Simulation summary

With r2SCAN+U, we obtain for monoclinic Ca3Ni4V(SO4)8 [C2/m] a heat of formation of -1.91 eV atom⁻¹.
Calculations on monoclinic AgGaGe2Se6 [Cc] with r2SCAN+rVV10 yield a heat of formation of -0.38 eV atom⁻¹.
With r2SCAN, we obtain for orthorhombic Sc4BiS2 [Pnma] a heat of formation of -1.45 eV atom⁻¹.
With r2SCAN, we obtain for tetragonal MnCoGa [I4mm] (ISPIN = 1) a heat of formation of 0.20 eV atom⁻¹.
With r2SCAN, we obtain for monoclinic Gd12Nb3SbO28 [C2/m] a heat of formation of -3.47 eV atom⁻¹.
With r2SCAN, we obtain for cubic double perovskite Ba2CaMoO6 a heat of formation of -2.96 eV atom⁻¹.
Calculations on tetragonal CaNi2As2 [I4/mmm] with r2SCAN+rVV10 yield a heat of formation of -0.74 eV atom⁻¹.
Experimentally, Nd2Zr2O7 (Fd-3m) has a formation enthalpy of -4122 kJ/mol (298 K). With r2SCAN+rVV10, we obtain for Nd2Zr2O7 [Fd-3m] a heat of formation of -3.82 eV atom⁻¹.
With r2SCAN+U, we obtain for monoclinic Sr2NbMoO6 [C2/m] a heat of formation of -3.03 eV atom⁻¹.
With r2SCAN, we obtain for Y2NbC2 [C2/c] a heat of formation of -0.54 eV atom⁻¹.
Calculations on monoclinic MnNi3Ge2 [P2_1/m] with r2SCAN yield a heat of formation of -0.27 eV atom⁻¹.
Calculations on orthorhombic MoCoB2 [Pnma] (ISPIN = 1) with r2SCAN yield a heat of formation of -0.35 eV atom⁻¹.